First-principles data

| Formula | Space group | System | Method | Remark | Result | measured |
|---|---|---|---|---|---|---|
| Rb₄PCl | #187 | at p = 0.5 GPa | PBEsol | - | mean atomic volume 33.6 Å³/atom | - |
| LiOs₂CuO₆ | #155 | - | MACE-MPA-0 (machine-learned potential) | - | compression modulus 193 GPa | - |
| MgZn3O4 | Pm | - | r²SCAN | - | harmonic average of the effective mass of holes over crystal directions 0.780 m_e | - |
| Sc₂In₃AlN₆ | #10 | - | vdW-DF | doubtful | harmonic average of the effective mass of holes over crystal directions 0.670 m_e | - |
| tetragonal SrZrO3 | I4/mcm | +0.8% uniaxial strain along [001] | PBE | - | length of lattice vector a 5.802 angstrom; c-axis length 8.470 angstrom; density 5.284 g/cc; mean nearest-neighbour distance 2.215 angstrom; shortest Sr nearest-neighbour distance 2.640 angstrom; maximum first-shell Sr–neighbour separation r_max 2.901 angstrom | unstrained SrZrO3 (tetragonal perovskite, I4/mcm): density = 5.3 g/cm³ (1173 K, theoretical density); unstrained SrZrO3 (tetragonal, I4/mcm): a = 5.85, c = 8.295 Å (high-temperature form, above 900 C) |
| FeI3O9 | P63 | +2.4% uniaxial strain along [0001], other dimensions held | SevenNet-0 (machine-learned potential) | not the ground state | E(ε) − E(0) 0.815 meV per atom; uniaxial stress (+ tensile, − compressive) 0.626 GPa | - |
| KI | - | sheet | LDA | - | formation energy per atom -1.77 eV atom⁻¹ | - |
| Co4InTl | P-6m2 | - | PBE | - | DOS within ~0.2 eV of E_F 1.766 states/eV per atom; spin polarisation in the vicinity of the Fermi level -67.86 %; largest on-site spin moment 1.470 μ_B | - |